Simulation summary

crystal	case	functional	remark	result
H interstitial near the amorphous HfO2/amorphous In2O3 interface	6.8 Å into the amorphous In2O3 from interface 2, bonded to 1 O at charge +1, bonded to 2 In at charge -1	HSE06	one site in one model	net spin moment, q = +1 0.00 μ_B; nearest-neighbor distance of the H atom, to O, charge state +1 0.969 Å; atomic charge of H in the intrinsic atomic orbital basis, charge state +1 0.36 e
bare (0001) face of ruthenium	reaction C3H7O* → C3H6O + H* at a full inhibitor layer of isopropanol (bound by iPrOH → C3H7O* + ½ H2; 3.8 per nm²), 1.57 nm² cell	optB88-vdW//r2SCAN+rVV10	r2SCAN+rVV10 missed its lab check on layers' densities and losses	energy change of reaction, with the products still adsorbed 0.24 eV; E_rxn, separated final state 1.09 eV; by-product desorption energy 0.85 eV